Calculated properties

V2ZnN4 (space group No. 227) by MACE-MPA-0 (machine-learned potential) (remark: without LO-TO splitting) → maximum zone-center phonon frequency (no LO-TO splitting) 555 cm⁻¹
Pt2SnS2Se4 (space group No. 8) by rVV10 (remark: without LO-TO splitting) → maximum zone-center phonon frequency (no LO-TO splitting) 277 cm⁻¹
Ni4Pt3Co (space group No. 123) by HSE06 (remark: doubtful: it relaxed to a cell whose proportions differ from the given one's by over 8%; without LO-TO splitting) → maximum zone-center phonon frequency (no LO-TO splitting) 343 cm⁻¹
SnInSb (space group No. 216), on the lattice of AgSnSb by HISS+SOC (remark: without LO-TO splitting) → maximum zone-center phonon frequency (no LO-TO splitting) 142 cm⁻¹
AuPt5 (space group No. 123), at 5 GPa by HSE06 (remark: without LO-TO splitting) → maximum zone-center phonon frequency (no LO-TO splitting) 202 cm⁻¹
Al3Pt2Y (space group No. 191) by LDA (remark: without LO-TO splitting) → maximum zone-center phonon frequency (no LO-TO splitting) 481 cm⁻¹
CdMgLi2N2 (space group No. 160) by PBEsol (remark: without LO-TO splitting) → maximum zone-center phonon frequency (no LO-TO splitting) 526 cm⁻¹
Ga3Ba2Si (space group No. 191), -3% biaxial strain in the (11-20) plane by PET-OMat-S (machine-learned potential) (remark: without LO-TO splitting) → maximum zone-center phonon frequency (no LO-TO splitting) 310 cm⁻¹
PbPdPt (space group No. 12) by PBEsol (remark: without LO-TO splitting) → maximum zone-center phonon frequency (no LO-TO splitting) 153 cm⁻¹
Ac2ZnO4 (space group No. 139) by MACE-MPA-0 (machine-learned potential) (remark: without LO-TO splitting) → maximum zone-center phonon frequency (no LO-TO splitting) 571 cm⁻¹
CuGa4AlTe8 (space group P-42m) by PBEsol (remark: without LO-TO splitting) → maximum zone-center phonon frequency (no LO-TO splitting) 312 cm⁻¹
W2BaO6 (space group No. 12) by PBEsol (remark: without LO-TO splitting) → maximum zone-center phonon frequency (no LO-TO splitting) 754 cm⁻¹
fluorite-type PtSn2 (space group Fm-3m), +2.4% biaxial strain in the (110) plane, other dimensions held by r2SCAN (remark: without LO-TO splitting) → maximum zone-center phonon frequency (no LO-TO splitting) 132 cm⁻¹
SrBaAsI (space group No. 160) by PET-OMat-S (machine-learned potential) (remark: without LO-TO splitting) → maximum zone-center phonon frequency (no LO-TO splitting) 140 cm⁻¹
Cu2BaO2 (space group No. 141), +4.5% shear strain between [001] and [100] by r2SCAN (remark: without LO-TO splitting) → maximum zone-center phonon frequency (no LO-TO splitting) 613 cm⁻¹
Hg3BeS4 (space group No. 121), -1% biaxial strain in the (001) plane by HISS (remark: without LO-TO splitting) → maximum zone-center phonon frequency (no LO-TO splitting) 510 cm⁻¹
Mg2SrH6 (space group No. 123), at 16 GPa by HSE06 (remark: without LO-TO splitting) → maximum zone-center phonon frequency (no LO-TO splitting) 2360 cm⁻¹
MgCd7SSe7 (space group P3m1) by PBEsol (remark: without LO-TO splitting) → maximum zone-center phonon frequency (no LO-TO splitting) 299 cm⁻¹
ZrTaSi (space group P4/nmm) by PBEsol (remark: without LO-TO splitting) → maximum zone-center phonon frequency (no LO-TO splitting) 358 cm⁻¹
Cd3HgSe3Te (space group No. 156), on the lattice of HgZn3Se3Te by r2SCAN (remark: without LO-TO splitting) → maximum zone-center phonon frequency (no LO-TO splitting) 238 cm⁻¹
Al5PAsSb3 (space group Imm2), at 1 GPa by r2SCAN (remark: without LO-TO splitting) → maximum zone-center phonon frequency (no LO-TO splitting) 400 cm⁻¹
Co2MoTi (space group No. 65) by PBEsol (remark: without LO-TO splitting) → maximum zone-center phonon frequency (no LO-TO splitting) 307 cm⁻¹
Mg3GeO (space group No. 221) by HSE06 (remark: without LO-TO splitting) → maximum zone-center phonon frequency (no LO-TO splitting) 422 cm⁻¹
InSc2Zn (space group No. 47) by HSE12s (remark: without LO-TO splitting) → maximum zone-center phonon frequency (no LO-TO splitting) 233 cm⁻¹